DFT results

formula & symmetry & system & method & remark & result \\
\hline
Pt(111) with 8.4×10¹⁴ cm⁻² F adsorbed on the terrace & - & etch step *PtF4 + *F → PtF5(g) (the Pt is an adatom, and takes F from the terrace), lateral cell area of 1.07 nm² & r²SCAN+rVV10 & not checked against measurements; a higher saddle may lie on the way; its electronic state is in doubt; the open-shell product is less sure & maximum energy climb along the path through desorption, from any state to a later one 3.46 eV \\
gaseous SiH3(OMe) & - & name: methoxysilane & binary-encounter-Bethe (BEB) theory on Hartree-Fock orbitals with an ωB97M-V threshold & not checked against measurements & 100 eV total electron ionisation (EI) cross-section 8.01 Å²; 200 eV total electron ionisation (EI) cross-section 6.40 Å²; 500 eV total electron ionisation (EI) cross-section 3.77 Å²; 1000 eV total electron ionisation (EI) cross-section 2.28 Å² \\
Sc(CH3C(CH2)CH3)Br2* → ScBr2* + CH3C(CH2)CH3* on the Al/Sc-terminated Al3Sc(111) surface & - & - & optB88-vdW//rev-vdW-DF2 & the same calculation in rev-vdW-DF2 missed its lab check & activation energy (E_a) relative to the adsorbed reactant state 0.81 eV \\
H2 adsorbed on Si-terminated CoSi2(111) precovered with 8.1 Cl per nm² & - & simulation cell of 1.12 nm² in the surface plane & rev-vdW-DF2 & the surface itself rearranges & Bader net charge Q_ads 0.00 e; adsorption-induced work function change 0.00 eV; highest harmonic wavenumber of the adsorbate 4294 cm⁻¹ \\
Se substitutional at the Sn site of freestanding single-layer 1T-SnSe2 & - & - & r²SCAN+rVV10 & not checked against measurements & neutral-defect formation energy with μ_Se from solid Se and μ_Sn from α-Sn 1.95 eV; neutral-state formation energy at the Sn-rich chemical potential limit 2.51 eV; neutral-state formation energy at the Se-rich chemical potential limit 0.84 eV \\
gas-phase reaction Mo(NtBu)2H(NMe2) → Mo(NtBu)2 + HNMe2 & - & - & r²SCAN-D4//PBE0-D3(BJ) & not checked against measurements; the saddle lies below the separated products; the products need a change of spin & single-step barrier height in enthalpy at 298 K 185.5 kJ/mol \\
gaseous Zr(vinyl)(OMe)3 & - & - & PBE0-D3(BJ) & - & central-atom-to-ligand Zr-C distance 2.239 angstrom; central-atom-to-ligand Zr-O distance 1.920 angstrom; q_IAO of the central Zr 1.55 e; QTAIM charge on the central Zr 2.54 e \\
rhodium aluminide & Pm-3m & isolated [111] wire in vacuum, 1.55 nm in diameter,, wire stoichiometry Al37Rh37, 74 atoms in the 1D unit cell & r2SCAN & - & mean change in bond length after relaxation, relative to the as-cut structure -0.8 %; greatest width of the nanowire between atomic centres 14.3 angstrom \\
monoclinic zirconium dioxide & - & Cu dopant on a Zr site (Cu_{Zr}), charge +1, spin 1, about C1 symmetry, nucleus: Zr with 7 O at 2.04 to 2.36 Å, 2.36 Å from the atom with the most spin & r²SCAN on HSE06 geometries & a lower, rearranged state exists & spin-up minus spin-down electron count in the atom's Voronoi cell -0.018 electrons \\
ordered Hf0.5Zr0.5O2 & Pc & S dopant on an O site (S_{O}), polar orthorhombic phase, alternating Hf/Zr (001) layers, charge state +2, O site coordinated by 2 Hf (2.04–2.13 Å) and 1 Zr (2.17 Å) & r2SCAN & such values missed their lab check & initial-state O 1s core-level shift ΔE_B with respect to the perfect crystal for the atom at 1.7 Å from the defect centre 2.52 eV; initial-state O 1s core-level binding energy shift relative to the pristine crystal, averaged over 2 atoms at 2.7 Å from the defect center (lower value of 2 inequivalent site types at that distance) 0.34 eV; O 1s BE shift vs. defect-free bulk in the initial-state approximation (single atom 2.7 Å from the defect centre, higher-valued of 2 environments at this distance) 0.61 eV; initial-state O 1s core-level shift (CLS) in binding energy vs. pristine bulk, mean over 2 atoms 2.8 Å from the defect centre 0.24 eV; initial-state O 1s core-level shift ΔE_B with respect to the perfect crystal for the atom at 3.0 Å from the defect centre 0.36 eV; initial-state O 1s core-level binding-energy shift relative to the perfect crystal (single atom 3.1 Å from the defect center, lower value of the 2 inequivalent sites at that distance) 0.21 eV \\
wurtzite gallium(III) nitride & - & N vacancy defect (Vac_{N}), charge +2, spin 1/2, about C3v symmetry, nucleus: N with 4 Ga at 1.88 to 2.00 Å, 3.3 Å from the atom with the most spin, mean of 3 alike & PBEsol on HSE06 geometries & this charge is never the stable one & isotropic part of the nitrogen-14 hyperfine tensor 3.22 MHz; ¹⁴N dipolar HFCC A_dip (A∥ = A_iso + 2A_dip) 1.05 MHz; C_Q(¹⁴N) 0.60 MHz; spin-up minus spin-down electron count in the atom's Voronoi cell 0.021 electrons \\
gas-phase dissociative electron attachment e⁻ + SnMeBr → SnBr⁻ + CH3 & - & - & r²SCAN-D4//ωB97X-D3(BJ) & not checked against measurements & 0 K thermochemical threshold energy 0.64 eV \\
surface-hydroxylated (0001) α-Al2O3 (areal density of bridging OH = 15.3 nm⁻²) & - & F atom (bonded to Si; accepting an H bond from O; one of 2 alike) of intact adsorbed SiF2, θ = 0.73 nm⁻² & r²SCAN ΔSCF on r²SCAN+rVV10 geometries & not checked against measurements & ΔBE(F 1s) vs. F bonded to Si in SiF2(g) -3.25 eV; initial-state contribution to the F 1s core-level shift relative to F bonded to Si in gas-phase SiF2 -1.95 eV; screening term in ΔE_B(F 1s) relative to Si-bound F in SiF2(g) -1.30 eV \\
the gas-phase dissociative electron attachment e⁻ + CHF2CHF → C2HF3 + H⁻ & - & parent molecule: 1,2,2-trifluoroethyl radical & PBE0-D3(BJ)//ωB97X-D3(BJ) & not checked against measurements & 0 K thermochemical threshold energy 1.28 eV \\
(110)-oriented W with a (2×1) superstructure of O in threefold hollows (one O per two surface W atoms) & - & reaction Hf(NEtMe)4 → Hf(NEtMe)3* + NEtMe* (Hf(NEtMe)4 = tetrakis(ethylmethylamido)hafnium), lateral cell area: 1.13 nm² & RPBE//r²SCAN+rVV10 & not checked against measurements & ΔE_rxn (separated reactants → adsorbed products) 0.59 eV \\
amorphous Si3N4 with surface densities of 4.3 NH2 and 4.3 NH per nm² & - & MoF6 adsorbed, lateral cell area: 1.16 nm² & transition-state theory on optB88-vdW//r²SCAN+rVV10 & not checked against measurements; one patch of a glass that a learned potential made; the slab has a lower form & molecular desorption activation energy from the local Arrhenius slope at 250 °C 1.00 eV; log10 of the first-order rate constant for molecular desorption in s⁻¹ at 150 °C 5.6; log10 of the first-order rate constant for molecular desorption in s⁻¹ at 250 °C 7.9; log10 of the first-order rate constant for molecular desorption in s⁻¹ at 350 °C 9.4; log10 of the first-order rate constant for molecular desorption in s⁻¹ at 450 °C 10.5 \\